Co2S25 [P1], far pair by DFT (LDA) (remark: doubtful: it includes the strain energy of another functional's geometry) → pair interaction energy (negative = attractive) -1.631 eV